r²SCAN run on CsNaSeF6 [P312] (remark: without LO-TO splitting) finished: ω_max(Γ) = 525 cm⁻¹
PBEsol run on CuAgCdSnS4 [I-4] (remark: without LO-TO splitting) finished: ω_max(Γ) = 330 cm⁻¹
HISS run on NbRh3 [Pm-3m] (remark: without LO-TO splitting) finished: ω_max(Γ) = 247 cm⁻¹
PET-OMat-S (machine-learned potential) run on CaLaZn2As2 [#164] (remark: without LO-TO splitting) finished: ω_max(Γ) = 213 cm⁻¹